Q: What does r2SCAN meta-GGA give for Sr5Ca2Sn3N2 (Cmmm)?
A: The bare plasma frequency ω_pl is 1.20 eV, the Fermi-surface rms average of v_F is 3.77 ×10⁵ m/s, the λ × ρ_0 is 142 ×10⁻¹⁶ Ω m², the lowest plasma frequency ω_p is 0.54 eV, the maximum plasma energy ħω_p is 1.59 eV and the ρ × λ (best axis) is 83.2 ×10⁻¹⁶ Ω m².

Q: What does r2SCAN meta-GGA give for Ni5SnAs (P4/mmm)?
A: The bare plasma frequency ω_pl is 3.78 eV, the Fermi-surface rms average of v_F is 3.01 ×10⁵ m/s, the λ × ρ_0 is 12.1 ×10⁻¹⁶ Ω m², the lowest plasma frequency ω_p is 3.68 eV, the maximum plasma energy ħω_p is 3.97 eV and the ρ × λ (best axis) is 12.0 ×10⁻¹⁶ Ω m².

Task: estimate the r2SCAN meta-GGA result for HfNbAl6 (P4/mmm).
Answer: bare plasma frequency ω_pl 2.99 eV, Fermi-surface rms average of v_F 5.04 ×10⁵ m/s, λ × ρ_0 29.9 ×10⁻¹⁶ Ω m², lowest plasma frequency ω_p 2.56 eV, maximum plasma energy ħω_p 3.18 eV and ρ × λ (best axis) 27.1 ×10⁻¹⁶ Ω m²

Q: What does r2SCAN meta-GGA give for Y8GaSn2 (C2/m)?
A: The bare plasma frequency ω_pl is 1.57 eV, the Fermi-surface rms average of v_F is 1.76 ×10⁵ m/s, the λ × ρ_0 is 38.4 ×10⁻¹⁶ Ω m², the lowest plasma frequency ω_p is 1.41 eV, the maximum plasma energy ħω_p is 1.69 eV and the ρ × λ (best axis) is 34.7 ×10⁻¹⁶ Ω m².

Task: estimate the r2SCAN meta-GGA result for Zr5Pb3S (P63/mcm).
Answer: bare plasma frequency ω_pl 2.50 eV, Fermi-surface rms average of v_F 3.54 ×10⁵ m/s, λ × ρ_0 30.1 ×10⁻¹⁶ Ω m², lowest plasma frequency ω_p 2.02 eV, maximum plasma energy ħω_p 3.26 eV and ρ × λ (best axis) 18.9 ×10⁻¹⁶ Ω m²

Q: What does r2SCAN meta-GGA give for Hf4AgZn (P4/mmm)?
A: The bare plasma frequency ω_pl is 3.18 eV, the Fermi-surface rms average of v_F is 3.92 ×10⁵ m/s, the λ × ρ_0 is 20.7 ×10⁻¹⁶ Ω m², the lowest plasma frequency ω_p is 2.47 eV, the maximum plasma energy ħω_p is 3.48 eV and the ρ × λ (best axis) is 17.8 ×10⁻¹⁶ Ω m².

Task: estimate the r2SCAN meta-GGA result for BaBe13 (Fm-3c).
Answer: bare plasma frequency ω_pl 2.57 eV, Fermi-surface rms average of v_F 5.11 ×10⁵ m/s and λ × ρ_0 39.6 ×10⁻¹⁶ Ω m²

Q: What does r2SCAN meta-GGA give for NbVCo2 (P4/mmm)?
A: The bare plasma frequency ω_pl is 3.93 eV, the Fermi-surface rms average of v_F is 4.19 ×10⁵ m/s, the λ × ρ_0 is 14.4 ×10⁻¹⁶ Ω m², the lowest plasma frequency ω_p is 3.92 eV, the maximum plasma energy ħω_p is 3.94 eV and the ρ × λ (best axis) is 14.2 ×10⁻¹⁶ Ω m².

Task: estimate the r2SCAN+rVV10 result for ReOF3 (P42/mnm).
Answer: bare plasma frequency ω_pl 3.75 eV, Fermi-surface rms average of v_F 5.49 ×10⁵ m/s, λ × ρ_0 20.9 ×10⁻¹⁶ Ω m², lowest plasma frequency ω_p 0.03 eV, maximum plasma energy ħω_p 6.50 eV and ρ × λ (best axis) 6.98 ×10⁻¹⁶ Ω m²

Q: What does r2SCAN meta-GGA give for La4Cu2Sn5 (C2/m)?
A: The bare plasma frequency ω_pl is 1.90 eV, the Fermi-surface rms average of v_F is 3.16 ×10⁵ m/s, the λ × ρ_0 is 51.7 ×10⁻¹⁶ Ω m², the lowest plasma frequency ω_p is 1.06 eV, the maximum plasma energy ħω_p is 2.37 eV and the ρ × λ (best axis) is 35.1 ×10⁻¹⁶ Ω m².

Q: What does r2SCAN meta-GGA give for Sc5O6 (C2/m)?
A: The bare plasma frequency ω_pl is 4.50 eV, the Fermi-surface rms average of v_F is 5.03 ×10⁵ m/s, the λ × ρ_0 is 12.7 ×10⁻¹⁶ Ω m², the lowest plasma frequency ω_p is 4.01 eV, the maximum plasma energy ħω_p is 5.00 eV and the ρ × λ (best axis) is 10.3 ×10⁻¹⁶ Ω m².

Task: estimate the r2SCAN meta-GGA result for ScPt2Si2 (P4/nmm).
Answer: bare plasma frequency ω_pl 3.98 eV, Fermi-surface rms average of v_F 4.16 ×10⁵ m/s, λ × ρ_0 15.5 ×10⁻¹⁶ Ω m², lowest plasma frequency ω_p 3.78 eV, maximum plasma energy ħω_p 4.35 eV and ρ × λ (best axis) 14.0 ×10⁻¹⁶ Ω m²

Q: What does r2SCAN meta-GGA give for ZrCo2SiC (Cmcm)?
A: The bare plasma frequency ω_pl is 1.65 eV, the Fermi-surface rms average of v_F is 2.09 ×10⁵ m/s, the λ × ρ_0 is 40.8 ×10⁻¹⁶ Ω m², the lowest plasma frequency ω_p is 1.23 eV, the maximum plasma energy ħω_p is 1.88 eV and the ρ × λ (best axis) is 30.9 ×10⁻¹⁶ Ω m².

Q: What does r2SCAN meta-GGA give for tau-Ta2Co21B6?
A: The bare plasma frequency ω_pl is 2.90 eV, the Fermi-surface rms average of v_F is 2.13 ×10⁵ m/s, the λ × ρ_0 is 15.9 ×10⁻¹⁶ Ω m² and the spin polarisation of the current is 52 %.

Q: What does r2SCAN meta-GGA give for NbPdAu2 (P4/mmm)?
A: The bare plasma frequency ω_pl is 5.58 eV, the Fermi-surface rms average of v_F is 6.54 ×10⁵ m/s, the λ × ρ_0 is 11.1 ×10⁻¹⁶ Ω m², the lowest plasma frequency ω_p is 5.07 eV, the maximum plasma energy ħω_p is 5.82 eV and the ρ × λ (best axis) is 10.3 ×10⁻¹⁶ Ω m².

Q: What does r2SCAN meta-GGA give for Au7Zn2Ga2 (C2/m)?
A: The bare plasma frequency ω_pl is 4.85 eV, the Fermi-surface rms average of v_F is 7.45 ×10⁵ m/s, the λ × ρ_0 is 16.7 ×10⁻¹⁶ Ω m², the lowest plasma frequency ω_p is 4.44 eV, the maximum plasma energy ħω_p is 5.26 eV and the ρ × λ (best axis) is 15.2 ×10⁻¹⁶ Ω m².

Task: estimate the r2SCAN meta-GGA result for ScRuZn4 (F-43m).
Answer: bare plasma frequency ω_pl 2.61 eV, Fermi-surface rms average of v_F 2.37 ×10⁵ m/s and λ × ρ_0 22.0 ×10⁻¹⁶ Ω m²

Task: estimate the r2SCAN+rVV10 result for TiNbS4 (C2/m).
Answer: bare plasma frequency ω_pl 3.42 eV, Fermi-surface rms average of v_F 4.74 ×10⁵ m/s, λ × ρ_0 20.4 ×10⁻¹⁶ Ω m², lowest plasma frequency ω_p 1.36 eV, maximum plasma energy ħω_p 4.33 eV and ρ × λ (best axis) 13.1 ×10⁻¹⁶ Ω m²

Task: estimate the r2SCAN meta-GGA result for Ni7GeSb2P2 (I4/mmm).
Answer: bare plasma frequency ω_pl 4.10 eV, Fermi-surface rms average of v_F 4.60 ×10⁵ m/s, λ × ρ_0 16.3 ×10⁻¹⁶ Ω m², lowest plasma frequency ω_p 1.23 eV, maximum plasma energy ħω_p 4.95 eV and ρ × λ (best axis) 11.4 ×10⁻¹⁶ Ω m²

Task: estimate the r2SCAN meta-GGA result for ScFe3Rh4 (P4/mmm).
Answer: bare plasma frequency ω_pl 3.76 eV, Fermi-surface rms average of v_F 3.36 ×10⁵ m/s, λ × ρ_0 15.5 ×10⁻¹⁶ Ω m², lowest plasma frequency ω_p 3.25 eV, maximum plasma energy ħω_p 3.99 eV and ρ × λ (best axis) 15.4 ×10⁻¹⁶ Ω m²

Q: What does r2SCAN meta-GGA give for Ir11Zn6B6 (Pmmm)?
A: The bare plasma frequency ω_pl is 3.00 eV, the Fermi-surface rms average of v_F is 4.82 ×10⁵ m/s, the λ × ρ_0 is 28.8 ×10⁻¹⁶ Ω m², the lowest plasma frequency ω_p is 2.52 eV, the maximum plasma energy ħω_p is 3.78 eV and the ρ × λ (best axis) is 19.8 ×10⁻¹⁶ Ω m².

Task: estimate the r2SCAN meta-GGA result for CaFe5As3 (P21/m).
Answer: bare plasma frequency ω_pl 2.04 eV, Fermi-surface rms average of v_F 2.44 ×10⁵ m/s, λ × ρ_0 31.6 ×10⁻¹⁶ Ω m², lowest plasma frequency ω_p 1.64 eV, maximum plasma energy ħω_p 2.37 eV and ρ × λ (best axis) 23.3 ×10⁻¹⁶ Ω m²

Q: What does r2SCAN meta-GGA give for Ni8Rh6Pt (P-1)?
A: The bare plasma frequency ω_pl is 3.79 eV, the Fermi-surface rms average of v_F is 2.62 ×10⁵ m/s, the λ × ρ_0 is 10.3 ×10⁻¹⁶ Ω m², the lowest plasma frequency ω_p is 3.54 eV, the maximum plasma energy ħω_p is 4.02 eV and the ρ × λ (best axis) is 9.38 ×10⁻¹⁶ Ω m².

Task: estimate the r2SCAN meta-GGA result for BaAu4Al4 (P42/nmc).
Answer: bare plasma frequency ω_pl 4.42 eV, Fermi-surface rms average of v_F 6.25 ×10⁵ m/s, λ × ρ_0 17.2 ×10⁻¹⁶ Ω m², lowest plasma frequency ω_p 3.38 eV, maximum plasma energy ħω_p 4.85 eV and ρ × λ (best axis) 14.3 ×10⁻¹⁶ Ω m²